Calculated properties

| compound | symmetry | functional | remark | result |
|---|---|---|---|---|
| cadmium germanium nitride (CdGeN2) | Pna21, orthorhombic | r2SCAN meta-GGA | - | a-axis lattice thermal conductivity at 300 K (r2SCAN, phonon BTE) 23.39 W/(m·K); BTE-calculated b-direction phonon thermal conductivity κ_ph at 300 K in r2SCAN 27.46 W/(m·K); lattice thermal conductivity along the c axis at 300 K (BTE, r2SCAN) 27.34 W/(m·K); r2SCAN BTE mean free path Λ_50 at 50% thermal conductivity accumulation at 300 K 488.6 nm; isotopically pure average lattice thermal conductivity at 300 K (r2SCAN, BTE) 26.94 W/(m·K); four-phonon scattering fraction for heat-carrying modes at 300 K from the Boltzmann transport equation with r2SCAN 4.1 % |
| KLaTe2 | R-3m, rhombohedral | r²SCAN+rVV10 | - | a-axis lattice thermal conductivity at 300 K (r2SCAN, phonon BTE) 3.58 W/(m·K); BTE-calculated b-direction phonon thermal conductivity κ_ph at 300 K in r2SCAN 3.58 W/(m·K); lattice thermal conductivity along the c axis at 300 K (BTE, r2SCAN) 1.75 W/(m·K); r2SCAN BTE mean free path Λ_50 at 50% thermal conductivity accumulation at 300 K 22.9 nm; isotopically pure average lattice thermal conductivity at 300 K (r2SCAN, BTE) 3.03 W/(m·K); four-phonon scattering fraction for heat-carrying modes at 300 K from the Boltzmann transport equation with r2SCAN 12.6 % |
| RuTeSe | P213, cubic | r²SCAN+rVV10 | - | a-axis lattice thermal conductivity at 300 K (r2SCAN, phonon BTE) 16.89 W/(m·K); BTE-calculated b-direction phonon thermal conductivity κ_ph at 300 K in r2SCAN 16.89 W/(m·K); lattice thermal conductivity along the c axis at 300 K (BTE, r2SCAN) 16.89 W/(m·K); r2SCAN BTE mean free path Λ_50 at 50% thermal conductivity accumulation at 300 K 73.7 nm; isotopically pure average lattice thermal conductivity at 300 K (r2SCAN, BTE) 18.92 W/(m·K); four-phonon scattering fraction for heat-carrying modes at 300 K from the Boltzmann transport equation with r2SCAN 3.3 % |
| NaPr3Ge4O13 | P-1, triclinic | r2SCAN meta-GGA | - | a-axis lattice thermal conductivity at 300 K (r2SCAN, phonon BTE) 2.07 W/(m·K); BTE-calculated b-direction phonon thermal conductivity κ_ph at 300 K in r2SCAN 1.57 W/(m·K); lattice thermal conductivity along the c axis at 300 K (BTE, r2SCAN) 1.51 W/(m·K); r2SCAN BTE mean free path Λ_50 at 50% thermal conductivity accumulation at 300 K 14.1 nm; isotopically pure average lattice thermal conductivity at 300 K (r2SCAN, BTE) 1.71 W/(m·K); four-phonon scattering fraction for heat-carrying modes at 300 K from the Boltzmann transport equation with r2SCAN 13.0 % |
| MgSnP2 | I-42d | r2SCAN meta-GGA | - | a-axis lattice thermal conductivity at 300 K (r2SCAN, phonon BTE) 18.48 W/(m·K); BTE-calculated b-direction phonon thermal conductivity κ_ph at 300 K in r2SCAN 18.48 W/(m·K); lattice thermal conductivity along the c axis at 300 K (BTE, r2SCAN) 21.48 W/(m·K); r2SCAN BTE mean free path Λ_50 at 50% thermal conductivity accumulation at 300 K 255.6 nm; isotopically pure average lattice thermal conductivity at 300 K (r2SCAN, BTE) 20.65 W/(m·K); four-phonon scattering fraction for heat-carrying modes at 300 K from the Boltzmann transport equation with r2SCAN 8.0 % |
| Li2EuGeS4 | I-42m, tetragonal | r2SCAN meta-GGA | without scattering by spins | a-axis lattice thermal conductivity at 300 K (r2SCAN, phonon BTE) 2.53 W/(m·K); BTE-calculated b-direction phonon thermal conductivity κ_ph at 300 K in r2SCAN 2.53 W/(m·K); lattice thermal conductivity along the c axis at 300 K (BTE, r2SCAN) 2.31 W/(m·K); isotopically pure average lattice thermal conductivity at 300 K (r2SCAN, BTE) 2.50 W/(m·K); highest principal lattice thermal conductivity (LTC) at 300 K from an r2SCAN phonon BTE calculation 2.53 W/(m·K) |
| Mg2In2TeS4 | P-3m1 | r²SCAN+rVV10 | without scattering by electrons; metallic, and in good metals electrons carry most of the heat; the lattice part leaves out scattering by electrons, so may be too high | a-axis lattice thermal conductivity at 300 K (r2SCAN, phonon BTE) 7.29 W/(m·K); BTE-calculated b-direction phonon thermal conductivity κ_ph at 300 K in r2SCAN 7.29 W/(m·K); lattice thermal conductivity along the c axis at 300 K (BTE, r2SCAN) 1.45 W/(m·K); isotopically pure average lattice thermal conductivity at 300 K (r2SCAN, BTE) 5.39 W/(m·K); highest principal lattice thermal conductivity (LTC) at 300 K from an r2SCAN phonon BTE calculation 7.29 W/(m·K) |
| LiLuTe2 | P3m1, trigonal | r2SCAN meta-GGA | - | a-axis lattice thermal conductivity at 300 K (r2SCAN, phonon BTE) 5.18 W/(m·K); BTE-calculated b-direction phonon thermal conductivity κ_ph at 300 K in r2SCAN 5.18 W/(m·K); lattice thermal conductivity along the c axis at 300 K (BTE, r2SCAN) 3.07 W/(m·K); r2SCAN BTE mean free path Λ_50 at 50% thermal conductivity accumulation at 300 K 63.8 nm; isotopically pure average lattice thermal conductivity at 300 K (r2SCAN, BTE) 4.52 W/(m·K); four-phonon scattering fraction for heat-carrying modes at 300 K from the Boltzmann transport equation with r2SCAN 11.0 % |
| AgCuInGaTe4 | I-4, tetragonal | r²SCAN+rVV10 | - | a-axis lattice thermal conductivity at 300 K (r2SCAN, phonon BTE) 3.67 W/(m·K); BTE-calculated b-direction phonon thermal conductivity κ_ph at 300 K in r2SCAN 3.67 W/(m·K); lattice thermal conductivity along the c axis at 300 K (BTE, r2SCAN) 3.35 W/(m·K); r2SCAN BTE mean free path Λ_50 at 50% thermal conductivity accumulation at 300 K 128.8 nm; isotopically pure average lattice thermal conductivity at 300 K (r2SCAN, BTE) 3.59 W/(m·K); four-phonon scattering fraction for heat-carrying modes at 300 K from the Boltzmann transport equation with r2SCAN 20.5 % |
| Nd2Mo4O15 | P-1, triclinic | r2SCAN meta-GGA | - | a-axis lattice thermal conductivity at 300 K (r2SCAN, phonon BTE) 0.90 W/(m·K); BTE-calculated b-direction phonon thermal conductivity κ_ph at 300 K in r2SCAN 0.85 W/(m·K); lattice thermal conductivity along the c axis at 300 K (BTE, r2SCAN) 0.71 W/(m·K); r2SCAN BTE mean free path Λ_50 at 50% thermal conductivity accumulation at 300 K 2.9 nm; isotopically pure average lattice thermal conductivity at 300 K (r2SCAN, BTE) 0.82 W/(m·K); four-phonon scattering fraction for heat-carrying modes at 300 K from the Boltzmann transport equation with r2SCAN 33.4 % |
| V8O | P42/mnm, tetragonal | r2SCAN meta-GGA | without scattering by electrons; metallic, and in good metals electrons carry most of the heat; the lattice part leaves out scattering by electrons, so may be too high | a-axis lattice thermal conductivity at 300 K (r2SCAN, phonon BTE) 29.22 W/(m·K); BTE-calculated b-direction phonon thermal conductivity κ_ph at 300 K in r2SCAN 29.22 W/(m·K); lattice thermal conductivity along the c axis at 300 K (BTE, r2SCAN) 57.61 W/(m·K); isotopically pure average lattice thermal conductivity at 300 K (r2SCAN, BTE) 38.70 W/(m·K); highest principal lattice thermal conductivity (LTC) at 300 K from an r2SCAN phonon BTE calculation 57.61 W/(m·K) |
| La2GeS | I41/amd | r2SCAN meta-GGA | without scattering by electrons; metallic, and in good metals electrons carry most of the heat; the lattice part leaves out scattering by electrons, so may be too high | a-axis lattice thermal conductivity at 300 K (r2SCAN, phonon BTE) 10.44 W/(m·K); BTE-calculated b-direction phonon thermal conductivity κ_ph at 300 K in r2SCAN 10.44 W/(m·K); lattice thermal conductivity along the c axis at 300 K (BTE, r2SCAN) 8.75 W/(m·K); isotopically pure average lattice thermal conductivity at 300 K (r2SCAN, BTE) 9.97 W/(m·K); highest principal lattice thermal conductivity (LTC) at 300 K from an r2SCAN phonon BTE calculation 10.44 W/(m·K) |
| YScO2(O2) | Cm, monoclinic | r2SCAN meta-GGA | - | a-axis lattice thermal conductivity at 300 K (r2SCAN, phonon BTE) 13.71 W/(m·K); BTE-calculated b-direction phonon thermal conductivity κ_ph at 300 K in r2SCAN 12.18 W/(m·K); lattice thermal conductivity along the c axis at 300 K (BTE, r2SCAN) 11.19 W/(m·K); r2SCAN BTE mean free path Λ_50 at 50% thermal conductivity accumulation at 300 K 35.4 nm; isotopically pure average lattice thermal conductivity at 300 K (r2SCAN, BTE) 12.34 W/(m·K); four-phonon scattering fraction for heat-carrying modes at 300 K from the Boltzmann transport equation with r2SCAN 3.6 % |
| Ho6WO12 | R-3, rhombohedral | r2SCAN meta-GGA | - | a-axis lattice thermal conductivity at 300 K (r2SCAN, phonon BTE) 3.85 W/(m·K); BTE-calculated b-direction phonon thermal conductivity κ_ph at 300 K in r2SCAN 3.85 W/(m·K); lattice thermal conductivity along the c axis at 300 K (BTE, r2SCAN) 5.10 W/(m·K); r2SCAN BTE mean free path Λ_50 at 50% thermal conductivity accumulation at 300 K 50.5 nm; isotopically pure average lattice thermal conductivity at 300 K (r2SCAN, BTE) 4.27 W/(m·K); four-phonon scattering fraction for heat-carrying modes at 300 K from the Boltzmann transport equation with r2SCAN 9.5 % |
| Ba4SiAs4 | P-43n, cubic | r²SCAN+rVV10 | - | a-axis lattice thermal conductivity at 300 K (r2SCAN, phonon BTE) 1.44 W/(m·K); BTE-calculated b-direction phonon thermal conductivity κ_ph at 300 K in r2SCAN 1.44 W/(m·K); lattice thermal conductivity along the c axis at 300 K (BTE, r2SCAN) 1.44 W/(m·K); r2SCAN BTE mean free path Λ_50 at 50% thermal conductivity accumulation at 300 K 71.0 nm; isotopically pure average lattice thermal conductivity at 300 K (r2SCAN, BTE) 1.45 W/(m·K); four-phonon scattering fraction for heat-carrying modes at 300 K from the Boltzmann transport equation with r2SCAN 2.9 % |
| lithium metaborate (LiBO2) | I-42d, tetragonal | r2SCAN meta-GGA | - | a-axis lattice thermal conductivity at 300 K (r2SCAN, phonon BTE) 34.68 W/(m·K); BTE-calculated b-direction phonon thermal conductivity κ_ph at 300 K in r2SCAN 34.68 W/(m·K); lattice thermal conductivity along the c axis at 300 K (BTE, r2SCAN) 37.86 W/(m·K); r2SCAN BTE mean free path Λ_50 at 50% thermal conductivity accumulation at 300 K 71.5 nm; isotopically pure average lattice thermal conductivity at 300 K (r2SCAN, BTE) 36.95 W/(m·K); four-phonon scattering fraction for heat-carrying modes at 300 K from the Boltzmann transport equation with r2SCAN 3.7 % |